Br6 Mn1 Zr1 in R3̄ was studied in r2SCAN+U+rVV10, where its density equals 4.58 g/cm^3 and its decomposition energy (negative if stable) equals 43 meV per atom. Within DFT-r2SCAN, Cl1 Na1 in Cmmm is found to have a net spin moment of 0.00 μ_B/atom. NiP3 in Im-3 was studied in DFT-r2SCAN, where its net spin moment equals 0.00 μ_B/atom. TlCoCl3 in Pm-3m was studied in r2SCAN+U, where its largest local moment equals 2.64 μ_B, its saturation magnetic polarisation Js equals 0.00 T and its energy change from FM to the most stable non-FM ordering equals -71 meV per magnetic atom. Br2 Hg1 in C2/m was studied in r2SCAN+rVV10, where its enthalpy of formation equals -0.54 eV atom⁻¹. Experimentally, Br2 Hg1 (orthorhombic, Cmc21) has a formation enthalpy of -170.7 kJ/mol (298.15 K). I2 Ru1 Zr2 in R3̄m was studied in r2SCAN+rVV10, where its V/N equals 27.1 Å^3/atom. Within DFT-r2SCAN, Cu2ZrCl6 in R-3 is found to have a calculated smallest direct gap of 1.86 eV. Within DFT-r2SCAN, F6 K2 Rb1 Sc1 in P2₁/c is found to have an enthalpy of formation of -3.55 eV atom⁻¹. Within DFT-r2SCAN, TaMnGe in Pnma is found to have a density of 11.62 g/cm^3, a decomposition energy (negative if stable) of -36 meV per atom, an E_coh per atom of 5.36 eV atom⁻¹ and a density of states at the Fermi level of 0.33 per eV per atom. Cl3 Cr1 Tl1 in Pnma was studied in r2SCAN+rVV10, where its V/N equals 24.1 Å^3/atom. Within DFT-r2SCAN, C3 Ta1 U2 in P3̄m1 is found to have an enthalpy of formation of -0.45 eV atom⁻¹. Within DFT-r2SCAN, Pt2CuCd in P4/mmm is found to have a V/N of 15.3 Å^3/atom. Co1 Te2 Y6 in Amm2 (NSP calculation) was studied in DFT-r2SCAN, where its V/N equals 26.7 Å^3/atom. Within DFT-r2SCAN, Gd2 O5 U1 in R3̄m is found to have a calculated band gap Eg of 0.47 eV. Within r2SCAN+D4, Ga1 I3 in P2₁/c is found to have a lattice energy UL of 108.2 kJ mol⁻¹. Within r2SCAN linear response, Monte Carlo, Cr1 Fe1 Mg1 O4 in P4₁22 (transition: Curie) is found to have a Curie point from linear-response theory of 391 K. In experiments on Cr1 Fe1 Mg1 O4 (spinel, Fd-3m), the Curie temperature is 323 K (approximate; very weakly magnetic at room temperature). pyrite-type PtP₂ in Pa3̄ was studied in DFT-HSE06, where its calculated smallest direct gap equals 2.15 eV. Be2 Cu3 F13 in R3̄ was studied in DFT-r2SCAN, where its calculated smallest direct gap equals 2.00 eV. Ba1 Bi4 Rh6 in P6̄m2 was studied in DFT-r2SCAN, where its density equals 11.78 g/cm^3, its decomposition energy (negative if stable) equals 92 meV per atom, its E_coh per atom equals 4.19 eV atom⁻¹ and its density of states at the Fermi level equals 0.51 per eV per atom. Na1 Ni2 O6 Sb1 in R3 was studied in DFT-PBE, where its largest local moment equals 1.30 μ_B, its saturation magnetic polarisation Js equals 0.00 T and its energy change from FM to the most stable non-FM ordering equals -18.5 meV per magnetic atom. rubidium vanadium jarosite (RbV₃(SO₄)₂(OH)₆) was studied in r2SCAN+U, where its density equals 3.21 g/cm^3 and its decomposition energy (negative if stable) equals -26 meV per atom. Au1 Cl4 Cs1 in C2/c was studied in an optimally tuned hybrid (PBE-based), where its optimally tuned short-range exact-exchange fraction equals 39.7 % and its Wannier function spread (tuning orbital) equals 2.08 Å². Cl9 F2 Mn2 Na7 in Immm was studied in r2SCAN+U, where its enthalpy of formation equals -2.11 eV atom⁻¹. Be2 Eu1 Si2 Sr1 in P3̄m1 was studied in DFT-r2SCAN, where its largest local moment equals 6.72 μ_B, its saturation magnetic polarisation Js equals 0.67 T, its magnitude of the spin polarization at the Fermi level equals 87 % and its energy change from FM to the most stable non-FM ordering equals 3 meV per magnetic atom. Within r2SCAN+D4, C3 Cl3 N3 O3 in Cmcm is found to have a lattice energy UL of 100.8 kJ mol⁻¹ and a lattice energy without dispersion correction of 57.7 kJ mol⁻¹. Within DFT-HSE06, O6 Sr3 Tm2 in R3̄c (remark: 4f levels left out) is found to have a calculated smallest direct gap of 5.23 eV. BaSeO3 in P21/m was studied in DFT-r2SCAN, where its V/N equals 17.5 Å^3/atom. Within DFT-r2SCAN, Sb4 Ta5 in I4/m is found to have a net spin moment of 0.00 μ_B/atom. Within DFT-r2SCAN, Ta2ReIr in Fm-3m is found to have a density of 19.02 g/cm^3, a decomposition energy (negative if stable) of 190 meV per atom, an E_coh per atom of 8.03 eV atom⁻¹ and a density of states at the Fermi level of 0.91 per eV per atom. Cs3 Ni1 O4 in P2₁/m (double counting: following, kelvin: 600) was studied in PBEsol+DMFT at 600 K, paramagnetic, where its Eg (DMFT, paramagnetic) equals 0.0 eV, its effective mass enhancement from dynamical mean-field theory equals 1.5, its Sommerfeld coefficient γ per formula unit from DMFT equals 63.9 mJ/(mol K²), its maximum persistent local moment μ_loc (one Cartesian component, paramagnetic DMFT) equals 0.7 μ_B and its largest single-axis instantaneous local moment from dynamical mean-field theory equals 1.42 μ_B. Within r2SCAN+U, beta-KFeSiO₄ is found to have a density of 2.89 g/cm^3 and a decomposition energy (negative if stable) of -11 meV per atom. orthorhombic Ca₃AsN was studied in DFT-HSE06, where its calculated band gap Eg equals 1.66 eV.